{"formula": "Cs3F2Br", "sg": "P-3m1", "case": "-3% biaxial strain in the (10-10) plane", "xc": "PBEsol", "cell volume per atom [A^3/atom]": 30.9}
{"formula": "triclinic RuSn4P4", "sg": "P1", "xc": "Hartree-Fock", "cell volume per atom [A^3/atom]": 24.0}
{"formula": "tetragonal Nb2Pt3", "sg": "I4/mmm", "xc": "PBEsol", "cell volume per atom [A^3/atom]": 15.7}
{"formula": "tetragonal Ti4Cr", "sg": "I4/m", "xc": "PBEsol", "cell volume per atom [A^3/atom]": 15.4}